DFT results

HSE06 gives tetragonal VSn (I4/mmm) a density of states within about 0.2 eV of the Fermi level of 0.427 states/eV per atom and a mean Fermi velocity of 5.003 10⁵ m/s. r²SCAN+D3(BJ) predicts that rhombohedral ytterbium oxide chloride (R-3m) has a density of states within about 0.2 eV of the Fermi level of 3.242 states/eV per atom. TM predicts that CsCl-type iron monosilicide (+2% (110) biaxial strain, out-of-plane dimension fixed) (remark: doubtful: the average over energy may be far from the value at the Fermi level itself, and can even change the other way) has a density of states within about 0.2 eV of the Fermi level of 0.303 states/eV per atom. vdW-DF2 gives tetragonal MgPtGa3 (I4mm) a density of states within about 0.2 eV of the Fermi level of 0.378 states/eV per atom. r²SCAN predicts that cubic MgYAuGa (F-43m) (uniaxial strain ∥ [110]: +2%, transverse dimensions constant) (remark: doubtful) has a density of states within about 0.2 eV of the Fermi level of 0.323 states/eV per atom. revTPSS gives LiNiP (P4/nmm) (remark: doubtful: the cell isn't fully relaxed) a density of states within about 0.2 eV of the Fermi level of 0.698 states/eV per atom. HISS predicts that tetragonal Rh3Sn (I4/mmm) has a density of states within about 0.2 eV of the Fermi level of 0.574 states/eV per atom and a mean Fermi velocity of 4.266 10⁵ m/s. revTPSS predicts that trigonal Pd2AuSn2 (P3m1) (at a pressure of 3 GPa) has a density of states within about 0.2 eV of the Fermi level of 0.356 states/eV per atom. r²SCAN gives rhombohedral Sc2Ag2C (R-3m) a density of states within about 0.2 eV of the Fermi level of 0.402 states/eV per atom, a Drude plasma energy (mean over directions) of 3.111 eV, a Drude plasma energy (in the basal plane) of 3.503 eV, a Drude plasma energy (along c) of 2.120 eV, a resistivity times mean free path, ρλ (mean over directions) of 21.14 10⁻¹⁶ Ω m² and a resistivity times mean free path, ρλ (in the basal plane) of 16.96 10⁻¹⁶ Ω m². PBEsol predicts that rhombohedral vanadium aluminium carbide (R-3m) (in the Ti2AlC lattice) has a density of states within about 0.2 eV of the Fermi level of 0.884 states/eV per atom, a mean Fermi velocity of 2.374 10⁵ m/s, a Drude plasma energy (mean over directions) of 3.574 eV, a Drude plasma energy (in the basal plane) of 3.395 eV, a resistivity times mean free path, ρλ (mean over directions) of 12.14 10⁻¹⁶ Ω m² and a resistivity times mean free path, ρλ (in the basal plane) of 13.51 10⁻¹⁶ Ω m². LDA predicts that LaRuSi3 (I4mm) has a density of states within about 0.2 eV of the Fermi level of 0.379 states/eV per atom. r²SCAN+D3(BJ) gives tetragonal AuCu3 (I4/mmm) a density of states within about 0.2 eV of the Fermi level of 0.271 states/eV per atom and a mean Fermi velocity of 10.87 10⁵ m/s. PBEsol predicts that Nb2PtAl3 (Cmmm) (+1% biaxial strain in the (001) plane) has a density of states within about 0.2 eV of the Fermi level of 0.367 states/eV per atom, an energy relative to the unstrained cell of 2.636 meV/atom and a mean in-plane stress, positive in tension of 2.505 GPa. LDA (VWN) gives tetragonal BaAg3Ga (I4mm) a density of states within about 0.2 eV of the Fermi level of 0.513 states/eV per atom. LDA predicts that Mo3N2 (R-3m) has a density of states within about 0.2 eV of the Fermi level of 0.542 states/eV per atom. HISS gives tetragonal ordered Hf0.5Ti0.5Ga (P4/mmm) a density of states within about 0.2 eV of the Fermi level of 0.423 states/eV per atom and a mean Fermi velocity of 6.115 10⁵ m/s.